1. rutile tin dioxide, interstitial O, charge 0, atom: O with 3 Sn at 2.05 to 2.10 Å and 1 O at 2.56 Å, 2.6 Å from the defect: r²SCAN ΔSCF (remark: such values missed their lab check) O 1s core-level binding energy shift from the defect-free crystal -0.19 eV, initial-state O 1s binding-energy shift with respect to the pristine crystal -0.16 eV, screening contribution to the O 1s binding-energy shift with respect to the pristine crystal -0.03 eV
2. amorphous InGaZnO4 of low density (4.75 g/cm³), random atom, defect-free: HSE06 ΔSCF on r²SCAN geometries (remark: not checked against measurements; a learned potential made the glass) site-averaged oxygen 1s core-electron binding energy shift (ΔCEBE) for the 7 sites bonded to 2 gallium and 1 zinc atoms, relative to the oxygen mean in the defect-free film 0.36 eV, site-averaged oxygen 1s core-electron binding energy shift (ΔCEBE) for the 9 sites bonded to 2 indium and 1 gallium atoms, relative to the oxygen mean in the defect-free film -0.19 eV, mean shift in O 1s core-electron binding energy (ΔCEBE) across the 3 sites whose first coordination shell is 2 In, 1 Ga and 1 Zn, measured from the O average in the defect-free film 0.13 eV, site-averaged oxygen 1s core-electron binding energy shift (ΔCEBE) for the 4 sites bonded to 2 indium and 1 zinc atoms, relative to the oxygen mean in the defect-free film -0.59 eV, site-averaged oxygen 1s core-electron binding energy shift (ΔCEBE) for the 6 sites bonded to 1 indium and 2 gallium atoms, relative to the oxygen mean in the defect-free film 0.42 eV, mean shift in O 1s core-electron binding energy (ΔCEBE) across the 14 sites whose first coordination shell is 1 In, 1 Ga and 1 Zn, measured from the O average in the defect-free film -0.13 eV